Simulation summary

Within HISS, a near-interface C dangling bond with three Si neighbours in SiO2 on the polar 4H-SiC surfaces (0.8 Å into the 4H-SiC from interface 2, the C face, (000-1), of 4H-SiC against SiO2, total charge 0, reaction: C• + H2 → C-H + H) (remark: one path at one site in one model; the products have a lower arrangement; the same calculation in HSE06 missed its lab check) is found to have a final-state energy, EFS, with the bare neutral dangling bond and H2 in the gas phase as the energy zero of 0.50 eV. Within DFT-HSE06, a Si dangling bond (backed by three Si) near the interface of Si2N2O on Si(001) (1.0 Å into the Si from interface 2, total charge 0, reaction: Si• + H2 → Si-H + H) (remark: one path at one site in one model; the released atom ends up bonded, not free; an end point may not be fully relaxed; the path dips below its end; this method missed its lab check) is found to have a final-state energy, EFS, with the bare neutral dangling bond and H2 in the gas phase as the energy zero of 0.56 eV. Within LC-ωPBE, an N dangling bond (backed by two Si) near the interface of Si3N4 on the polar faces of Al0.25Ga0.75N (1.8 Å into the amorphous Si3N4 from interface 2, the N face, (000-1), of Al0.25Ga0.75N against Si3N4, total charge 0, reaction: among the atoms of N• + H2, a step that breaks N-H and N-H and forms N-Si, N-H and Si-H) (remark: one path at one site in one model; the dangling bond's spin starts on another atom; the products have a lower arrangement; not checked against measurements) is found to have a final-state energy, EFS, with the bare neutral dangling bond and H2 in the gas phase as the energy zero of -0.17 eV. a near-interface Ga dangling bond with three As back-bonds at HfO2/GaAs(110) (1.0 Å into the GaAs from interface 1, the upper (110) face of GaAs against HfO2, total charge 0, reaction: Ga• + H2 → Ga-H + H) was studied in RPBE (remark: one path at one site in one model; the H2 is bound to the site; the released atom ends up bonded, not free; the products have a lower arrangement; not checked against measurements), where its final-state energy, EFS, with the bare neutral dangling bond and H2 in the gas phase as the energy zero equals 1.06 eV. a near-interface N dangling bond back-bonded to three Ga atoms in SiO2/GaN(1-100) (0.8 Å into the GaN from interface 1, total charge 0, reaction: N• + H2 → N-H + H) was studied in HISS (remark: one path at one site in one model; the products have a lower arrangement; not checked against measurements), where its final-state energy, EFS, with the bare neutral dangling bond and H2 in the gas phase as the energy zero equals -0.26 eV. Within HISS, an N dangling bond (backed by three Ga) near the interface of Si3N4 on the polar faces of GaN (0.9 Å into the GaN from interface 2, the N face, (000-1), of GaN against Si3N4, total charge 0, reaction: N• + H2 → N-H + H) (remark: one path at one site in one model; the released atom ends up bonded, not free; an end point may not be fully relaxed; the path dips below its end; not checked against measurements) is found to have a final-state energy, EFS, with the bare neutral dangling bond and H2 in the gas phase as the energy zero of -0.47 eV. a Si dangling bond (back-bonded to two Ge and one Si) near the HfO2/SiO2/Si0.75Ge0.25(001) interface with Si0.75Ge0.25 strained to Si (0.6 Å into the Si0.75Ge0.25 from interface 4, the lower (001) face of Si0.75Ge0.25 against SiO2, total charge 0, reaction: Si• + H2 → Si-H + H) was studied in RPBE (remark: one path at one site in one model; the released atom ends up bonded, not free; an end point may not be fully relaxed; the path dips below its end; the same calculation in HSE06 missed its lab check), where its final-state energy, EFS, with the bare neutral dangling bond and H2 in the gas phase as the energy zero equals 1.19 eV. Within LC-ωPBE, an N dangling bond (backed by two Si) near the interface of Si3N4 on Si(001) (3.3 Å into the amorphous Si3N4 from interface 1, total charge 0, reaction: N• + H2 → N-H + H) (remark: one path at one site in one model; the bonds that change differ from those named; an end point may not be fully relaxed; the path dips below its end; not checked against measurements) is found to have a final-state energy, EFS, with the bare neutral dangling bond and H2 in the gas phase as the energy zero of 0.04 eV.